Computed values

## Li2GeTe2 [Pmn21]
r²SCAN+rVV10 results
magnetic moment: 0.00 μB/atom

## C15 NaPt2 [Fd-3m]
r²SCAN results
plasma energy in r2SCAN: 5.55 eV
resistivity at 300 K of a square wire 8 nm wide in r2SCAN: 29.8 μΩ cm
phonon-limited resistivity at 77 K by Ziman's formula in r2SCAN: 2.15 μΩ cm
rise of the phonon-limited resistivity with temperature at 300 K in r2SCAN: 0.35 % per K
Drude lifetime of the electrons at 300 K: 14.3 fs
ratio of the highest to the lowest resistivity by direction in r2SCAN: 1

## CdCl2-type nickel(II) iodide
r²SCAN+rVV10 results
magnetic moment: 0.00 μB/atom

## CdGaSbS [#160]
r²SCAN+rVV10 results
magnetic moment: 0.00 μB/atom

## PdAlSi [F-43m]
r²SCAN results
volume: 16.1 Å³/atom

## rock salt barium monoxide
G0W0@r²SCAN results
computed band gap by G0W0 to which the spectrum is moved: 3.84 eV
computed band gap by G0W0: 3.84 eV
experiment: band gap 4.0 eV (rocksalt)

## L1₁-ordered PtCu
r²SCAN+rVV10 results
formation energy: -0.18 eV/atom

## ordered Rb0.5Na0.5I [#166]
r²SCAN results
magnetic moment: 0.00 μB/atom